Computed values

Compound & Space group & Case & Method & Energy relative to the unstrained structure [meV/atom] & Average in-plane stress (tensile positive) [GPa] \\
\hline
HfVMo2N4 & P3m1 & -1% biaxial strain in the (0001) plane & SevenNet-0 (machine-learned potential) & 3.210 & -4.873 \\